First-principles data

| Crystal | Space group | Case | Theory | Calculated band-gap energy [eV] | experiment |
|---|---|---|---|---|---|
| HfOS (hafnium oxysulfide) | No. 198 | - | r2SCAN | 3.29 | - |
| LiBrI6 | No. 166 | - | HSE06 | 1.86 | - |
| Ta2Cr3C2N3 | P3m1 | -1.5% biaxial strain in the (0001) plane | rSCAN | 0.00 | - |
| ordered K0.5Na0.5Sr0.5Ca0.5Cl3 | No. 146 | lattice parameters set to KNaSrCaBr6 values | PBEsol+D3(BJ) | 4.95 | - |
| Ga2ScB3N6 | P-62m | on the lattice of Ga2AlB3N6 | M06 | 3.02 | - |
| Sn2PbCaO6 | No. 25 | - | HSE06 | 3.01 | - |
| ordered LaZn0.25Cd0.5Hg0.25Si | No. 5 | under an applied pressure of 3 GPa | r2SCAN | 0.00 | - |
| NiLuP2 | No. 129 | - | HISS | 0.00 | - |
| TiRu4Ge3 | I4/mmm | - | PBEsol+SOC | 0.00 | - |
| WMoZrO8 | No. 8 | under an applied pressure of 6 GPa | HSE06 | 4.47 | - |
| C16H28CuN2O2 | No. 15 | - | PBEsol+DMFT | 2.11 | - |
| Zn2Be2MgS5 | No. 160 | (10-10)-plane biaxial strain: -3%, cell clamped out of plane | HSE06 | 3.71 | - |
| HfPoSe4 | No. 10 | - | LAK | 1.51 | - |
| InTiSc2O6 | No. 146 | - | HSE06 | 0.00 | - |
| C7H8O2Te | No. 2 | under an applied pressure of 4 GPa | LDA | 1.40 | - |
| MoY2Pb3O9 | No. 164 | - | HSE06 | 3.24 | - |
| NaLi2YP2 | P-3m1 | - | HSE06 | 1.07 | - |
| AuPdV2S4 | No. 149 | - | MGGAC | 0.00 | - |
| Ruddlesden–Popper Hf2Ba3S7 | No. 139 | [110]–[001] shear strain: +3.6% | HSE06 | 1.46 | - |
| YRhP | I41md | - | HSE06 | 0.00 | - |
| SnAuAgO2 | No. 15 | - | r2SCAN | 0.90 | - |
| ordered InTe0.25S0.75 | No. 6 | - | B3LYP | 2.02 | - |
| CuY2O4 | No. 139 | lattice parameters set to Ce2CuO4 values | PBEsol+DMFT | 0.00 | - |
| Na3BrI2 | Imm2 | - | MS-PBEl | 4.44 | - |
| Bi4LiSb3O14 | No. 15 | - | r2SCAN+D3(BJ) | 2.89 | - |
| TiZr3SSe7 | P3m1 | +3.6% biaxial strain in the (0001) plane, other dimensions held | HSEsol | 0.89 | - |
| ZnTl2F4 | No. 139 | (001) in-plane biaxial strain of -2% | LDA | 3.42 | - |
| GaHgSe2 | No. 140 | under an applied pressure of 8 GPa | HSE06 | 0.00 | - |
| B2 MgLa | Pm-3m | - | HSE06 | 0.00 | band gap 0 eV (a metal, no gap) |
| VHfO4 | No. 12 | - | r2SCAN | 0.89 | - |
| CBrN | No. 44 | - | rVV10 | 4.27 | - |
| ordered Hf3.5Zr0.5CN | No. 25 | - | HSE06 | 0.00 | - |